Calculated properties

* Mg4Sn3GeAs8 (P1), -1% uniaxial strain along [001]: HSE longest Ge–neighbour distance in the first coordination sphere 2.448 angstrom, mean strain normal to the load axis 0.300 %
* Ge6TeSe3S2 (P1): GGA-PBEsol longest Ge–neighbour distance in the first coordination sphere 3.182 angstrom
* Co3Ni3GeSi5 (Pmm2), -1% biaxial strain in the (001) plane: GGA-PBEsol longest Ge–neighbour distance in the first coordination sphere 2.835 angstrom, out-of-plane strain ε⊥ for the (001) orientation 0.641 %
* La4FeCuCo2Ge8 (Cm), at 7.5 GPa: r²SCAN longest Ge–neighbour distance in the first coordination sphere 2.532 angstrom, relative change in volume ΔV/V0 -6.352 %
* ordered Ge0.8Si0.2C (Cm), +0.5% uniaxial strain along [010]: r²SCAN longest Ge–neighbour distance in the first coordination sphere 2.023 angstrom, mean strain normal to the load axis -0.107 %
* Ba3Sr3Pb2SbGe3 (C2), -2% biaxial strain in the (010) plane: r²SCAN longest Ge–neighbour distance in the first coordination sphere 2.874 angstrom, out-of-plane strain ε⊥ for the (010) orientation 1.345 %
* Sn3Pb3C4Ge2 (Pmm2), -2% uniaxial strain along [100]: r²SCAN longest Ge–neighbour distance in the first coordination sphere 2.696 angstrom, mean strain normal to the load axis 0.465 %
* SnSi6C3Ge4 (Cm), -1.5% uniaxial strain along [100]: GGA-PBEsol longest Ge–neighbour distance in the first coordination sphere 2.752 angstrom